Simulation summary

1. Ir5Pt (space group P4/mmm), (110) surface, 3.8 Å film: HSE06 calculated energy band gap 0.0 eV
2. CuMn2As2O8(001) surface (space group No. 2), 6.2 Å film: HSE12 calculated energy band gap 3.9 eV
3. wurtzite AlN, Pd substituting for Al (Pd_Al), 1 in 36: PBEsol+DMFT largest paramagnetic-state d-shell local moment at long times 1.438 Bohr magnetons, max. instantaneous d moment 1.645 Bohr magnetons
4. Sn2VSe6 (space group No. 148): r2SCAN+D3(BJ) E_form -0.5 eV atom⁻¹
5. In3Ga3P4As2 (space group Pmm2), neutral P-on-In antisite (next to 2 As and 2 P), 24-atom cell: HSE06 calculated maximum gap around the Fermi energy 0.760 eV, calculated energy gap between occupied and unoccupied states 0.760 eV
6. Pt8AgAu (space group P2/m): r2SCAN+SOC D(E) averaged from about 0.4 eV below to about 0.4 eV above E_F 1.103 states/eV per atom
7. L12 Tl3Tb(111) surface, 5.4 Å film: LDA (remark: not the ground state; doubtful: it includes the strain energy of another functional's geometry) surface formation energy 0.8 J/m2
8. Mg3N2 (space group No. 194): HSE12 calculated E_g^dir 2.914 eV [expt.: Mg3N2 (anti-bixbyite, Ia-3): band gap 2.8 eV]